Computed values

r2SCAN meta-GGA run on BaSr7Nb8O24 (Pm-3m) finished: 11 component of the elastic stiffness tensor in Voigt notation = 334 GPa, 12 component of the elastic stiffness tensor in Voigt notation = 98.4 GPa, 44 component of the elastic stiffness tensor in Voigt notation = 70.7 GPa
r²SCAN+rVV10 run on VSiTe (No. 129) finished: Re(ε) at 633 nm = 9.5, imaginary permittivity ε″ at 633 nm = 16
r2SCAN meta-GGA run on CaAg6Sn6 (No. 71) finished: Ag–Sn nearest-neighbor distance = 2.93 Å, nearest-neighbour Sn–Sn distance = 2.94 Å, Ca–Sn nearest-neighbor distance = 3.33 Å
r2SCAN meta-GGA run on Sr2CaGa2 (No. 166) finished: mean net atomic charge of Sr from Bader analysis = 1.19 e, mean net atomic charge of Ca from Bader analysis = 1.12 e, mean net atomic charge of Ga from Bader analysis = -1.75 e